First-principles data

We ran HSE on the (010) face of Mg$_{2}$YNi in Cmcm, no. 63 (9.9 Å thick film) and found that its calculated energy band gap is 0.00 eV.

We ran HSE12 on a sheet of InAlS2Se in Cmc21 (2 layers) and found that its calculated energy band gap is 3.19 eV.

When Co3Si in Cmcm is calculated with r²SCAN+rVV10, the calculated energy band gap is 0.00 eV. Measurements on Co3Si (phase not stated) find a band gap of 0 eV (metallic, no gap).

When RuK2Cl4Br2 in I4/mmm is calculated with HSE, the calculated energy band gap is 0.00 eV.

When the (110) face of AgSnBi in I4mm, no. 107 (11.9 Å thick film) is calculated with OFR2, the calculated energy band gap is 0.00 eV.

When the (110) surface of InGaBi2 in C2/m (4.3 Å film) is calculated with HSE12s, the calculated energy band gap is 0.00 eV.

When HfPtSi in Pnma, no. 62 is calculated with AM05, the calculated energy band gap is 0.00 eV.

When Ga$_{5}$PAs$_{3}$Sb in R3m, no. 160 is calculated with GGA-PBEsol, the calculated energy band gap is 0.00 eV.

We ran DFT-LDA on the (100) surface of In2GaTe2Se in I4mm (6.3 Å film) and found that its calculated energy band gap is 0.00 eV.

When strontium iron niobate in P2$_{1}$/c, no. 14 is calculated with HISS (remark: not the ground state), the calculated energy band gap is 3.72 eV. Measurements on Sr2FeNbO6 (cubic double perovskite, Fm-3m) find a band gap of 2.06 eV.

When the (100) face of Ca$_{2}$PtO$_{4}$ in Pbam, no. 55 (11.4 Å thick film) is calculated with HISS+SOC, the calculated energy band gap is 2.16 eV.

We ran HSE on Hf3ZrIr4Sb4 in P-42m and found that its calculated energy band gap is 0.00 eV.

When Ba4In2O in I41/amd is calculated with BEEF-vdW, the calculated energy band gap is 0.00 eV.

We ran B1WC on strontium metatantalate in P$\bar{3}$1m, no. 162 and found that its calculated energy band gap is 5.90 eV. Experiment gives SrTa2O6 (orthorhombic, Pnma) a band gap of 4.4 eV.

We ran SCAN on the (100) surface of HfTiB4 in I-4m2 (9.5 Å film) and found that its calculated energy band gap is 0.00 eV.

When the (100) face of ZrGa$_{2}$Al in I$\bar{4}$m2, no. 119 (5.8 Å thick film) is calculated with HSE, the calculated energy band gap is 0.00 eV.